DFT results

Calculations on hexagonal Zr2Cu3Al (#194) with r²SCAN (remark: metallic, and in good metals electrons carry most of the heat) yield a bulk over shear modulus of 1.91, a longitudinal sound speed of 5.55 km/s, a transverse sound speed of 3.08 km/s, a mean sound speed of 3.43 km/s, a Debye temperature of 408 K and a minimum lattice thermal conductivity of 1.0 W/(m K).
Calculations on hexagonal ordered HfSb0.5As0.5 (#194) with r²SCAN (remark: metallic, and in good metals electrons carry most of the heat) yield a bulk over shear modulus of 1.87, a longitudinal sound speed of 4.42 km/s, a transverse sound speed of 2.47 km/s, a mean sound speed of 2.75 km/s, a Debye temperature of 294 K and a minimum lattice thermal conductivity of 0.67 W/(m K).
With r²SCAN, we obtain for orthorhombic Ba3AlHO4 (#62) a bulk over shear modulus of 1.96, a longitudinal sound speed of 4.75 km/s, a transverse sound speed of 2.62 km/s, a mean sound speed of 2.92 km/s, a Debye temperature of 336 K and a minimum lattice thermal conductivity of 0.83 W/(m K).
With r²SCAN, we obtain for Hf6CrBi2 (P-62m) (remark: metallic, and in good metals electrons carry most of the heat) a bulk over shear modulus of 2.07, a longitudinal sound speed of 3.68 km/s, a transverse sound speed of 1.99 km/s, a mean sound speed of 2.22 km/s, a Debye temperature of 237 K and a minimum lattice thermal conductivity of 0.54 W/(m K).